DFT results

SevenNet-l3i5 (machine-learned potential) predicts that Cd₈Te₃Se₄S (Cm) has a bulk modulus of 40 GPa.
r2SCAN gives a germanium substitutional on gallium (Ge(Ga)) in VFe₂Ga intermetallic (Fm3̄m) (1 in 8) a lattice constant a of 5.661 Å, a mean distance from the doped site to its 8 nearest neighbours of 2.439 Å and a change in volume per atom of -0.085 %.
r2SCAN gives a (112̄0) slab of BaPt₂In intermetallic (R3̄m) (4.6 Å film) a surface energy of 0.9 J/m².
PBEsol predicts that a sheet of ScSb₅Se₆Te₃ has a calculated widest gap near the Fermi level of 0.816 eV and a calculated gap between filled and empty levels of 0.816 eV.
HSE06 predicts that CsKMgCdSb₂ (Pmm2) has a lattice constant a of 4.857 Å, a lattice constant b of 4.864 Å, a lattice constant c of 8.967 Å, a density of 4.330 g/cm³, a mean distance to the nearest neighbour of 3.198 Å and a mean distance from K to its 8 nearest neighbours of 3.672 Å.
r2SCAN+SOC gives the (100) surface of AuAg4In (C2/m) (17.3 Å film) (remark: doubtful: the k-mesh, or the interpolation on it, may be too coarse) a work function of 4.1 eV.
r2SCAN gives a tungsten substitutional on scandium (WSc) (next to 9 Ag and 1 Au) in Sc₂AuAg₃ intermetallic (P4mm) (1 in 8) a substitution energy of 3.9 eV.
HSE06 gives the (11-20) surface of KIrF6 (R-3m) (7.6 Å film) a mean distance to the nearest neighbour of 1.997 Å, a distance between the film's outermost nuclei of 6.720 Å and a shortest distance between two atoms of 1.854 Å.
r2SCAN predicts that a zinc substitutional on aluminum (ZnAl) (next to 6 Al and 6 Mn) in MnAl₂ intermetallic (Cmcm) (1 in 24) (remark: not the ground state) has a density of states within about 0.4 eV of the Fermi level of 0.439 states/eV per atom, a spin polarisation near the Fermi level of -31.33 %, a net spin moment of the cell of 29.11 μB and a largest spin moment on one atom of 2.832 μB.
PBEsol gives a (112̄0) slab of potassium zinc antimonide (K₄ZnSb₂) (R3̄m) (11.9 Å film) an ionization potential of 3.0 eV.
r2SCAN gives a (010) slab of lead cadmium zinc selenide (PbCd₂ZnSe₄) (Cm) (6.4 Å film) an ionization potential of 5.5 eV.
r2SCAN gives the (010) surface of La4RuAu (C2/c) (12.7 Å film) a mean distance to the nearest neighbour of 2.939 Å, a distance between the film's outermost nuclei of 10.75 Å and a shortest distance between two atoms of 2.793 Å.
LDA gives a lead substitutional on aluminum (PbAl) in Al₂AsSb (I4̄2d) (1 in 20) (remark: doubtful: it includes the strain energy of another functional's geometry) a substitution energy of 1.6 eV.
PBEsol gives AlIn₂GaTeSeS₂ (Pm) a formation energy of -0.5 eV per atom.
r2SCAN gives a (100) slab of rubidium potassium niobium oxide (RbK₂NbO₄) (I4̄2m) (8.9 Å film) an electron affinity of 2.3 eV.
r2SCAN predicts that AgCu₂PS₄ (Pmn2₁) has a calculated widest gap near the Fermi level of 1.580 eV and a calculated gap between filled and empty levels of 1.580 eV.